Computed values

Q: What does r2SCAN give for GaY6Se5 (C2/m, monoclinic)?
A: The density of states at the Fermi energy is 0.36 per eV per atom.

Task: estimate the r2SCAN result for Fe5Mn2V (I4/mmm, tetragonal).
Answer: volume-normalised absorption cross-section of a small spherical particle in water over 400–700 nm 12 μm²/μm³ and volume-normalised absorption cross-section of a small spherical particle in water over 700–1350 nm 4.3 μm²/μm³